Calculated properties

At the LDA level, In<sub>5</sub>N<sub>2</sub>P<sub>2</sub>Sb in I-4m2 shows a density of states within about 0.2 eV of the Fermi energy of 0.178 states/eV per atom. According to PBEsol, Mg<sub>4</sub>Nb<sub>2</sub>O<sub>9</sub> in P321 (P321 order with 50% unlike pairs) has a calculated E<sub>gap</sub> of 0.2 eV. According to WC, YAlN<sub>2</sub> in C2/m has an effective mass of electrons of 0.33 m_e. According to HSE06, Be<sub>3</sub>Hg<sub>3</sub>SeTe<sub>5</sub> in P3m1 has a calculated E<sub>gap</sub> of 0.4 eV.